{"formula": "Rb2CeCoO4", "sg": "I-4", "xc": "r2SCAN+U", "nearest-neighbour Co–O distance [Å]": 1.98, "nearest-neighbour Ce–O distance [Å]": 2.12, "nearest-neighbour Rb–O distance [Å]": 2.86}
{"formula": "La12InSn3", "sg": "P4/mmm", "xc": "r²SCAN", "stiffness coefficient c11 [GPa]": 64.1, "stiffness coefficient c12 [GPa]": 27.4, "stiffness coefficient c13 [GPa]": 27.4, "stiffness coefficient c33 [GPa]": 63.0, "stiffness coefficient c44 [GPa]": 30.3, "stiffness coefficient c66 [GPa]": 29.9}
{"formula": "orthorhombic Au2Pd3Zr", "sg": "Cmmm", "xc": "r²SCAN", "unscreened Drude plasma frequency ħω_p [eV]": 4.27, "minimum unscreened plasma energy over polarizations [eV]": 2.93, "energy of the lowest-lying plasmon [eV]": 20.79, "solar absorptance of an opaque sample [%]": 44, "daylight transmission at 10 nm thickness [%]": 19, "energy width ΔE of the hyperbolic window [eV]": 0.00}
{"formula": "high-temperature trithallium lead pentabromide", "xc": "r2SCAN+rVV10", "average net Bader charge per Tl atom [e]": 0.68, "average net Bader charge per Pb atom [e]": 1.20, "average net Bader charge per Br atom [e]": -0.65}